DFT results

According to DFT-PBEsol, TiHfO4 (C2/m) (-2.4% biaxial strain parallel to (001)) has a distance from Hf to its farthest first-shell neighbor of 2.156 Å and a (001) out-of-plane strain of 2.632 %. According to DFT-PBE, HfO2 (Pca21) (+1% biaxial strain parallel to (001)) has a distance from Hf to its farthest first-shell neighbor of 2.311 Å and a (001) out-of-plane strain of -0.542 %. At the DFT-PBEsol level, HfZr3O8 (Pmm2) ([100] axis strained uniaxially by +0.75%) shows a distance from Hf to its farthest first-shell neighbor of 2.068 Å and a mean lateral strain ε_lat of -0.249 %.